DFT results

Si, gallium substitutional adjacent to a manganese interstitial, charge +1, spin 5/2, about C3v symmetry, nucleus: Mn with 1 Ga at 2.47 Å and 9 Si at 2.52 to 2.82 Å, part of the defect and with the most spin
functional: hybrid DFT (HSE06)
remark: transition-metal guests' couplings missed their lab check; the orbital term is left out, and may be large
isotropic part of the manganese-55 hyperfine interaction: -89.9 MHz
dipolar part T of the ⁵⁵Mn hyperfine interaction (A∥ = a_iso + 2T): -0.79 MHz

conversion of adsorbed CH3CH(CH3)OH to adsorbed CH3CH(CH3)O plus adsorbed hydrogen on Rh(111) covered beforehand by 1.3 hfac per nm², 1.57 nm² cell, hfac: hexafluoroacetylacetonate
functional: harmonic transition-state theory on RPBE//rev-vdW-DF2
remark: the barrier may be too high, as the path starts above the reactants' lowest state; any barrier to entering the layer is left out; may be too fast, as any rise to the separated fragments isn't counted
log10 γ (reaction probability per gas-phase collision with the surface, no blocking by the layer, 300 °C): -11.6